| Crystal | Space group | Case | Method | Seebeck coefficient at room temperature and a carrier concentration of 1e+18 cm⁻³ [μV K⁻¹] | Seebeck coefficient at room temperature and a carrier concentration of 1e+19 cm⁻³ [μV K⁻¹] | Seebeck coefficient at room temperature and a carrier concentration of 1e+20 cm⁻³ [μV K⁻¹] | Seebeck coefficient at room temperature and a carrier concentration of 1e+21 cm⁻³ [μV K⁻¹] |
|---|---|---|---|---|---|---|---|
| Ga₂SiS | I4̄2d | conduction-band electrons | r2SCAN + spin-orbit coupling | -515 | -324 | -161 | -53 |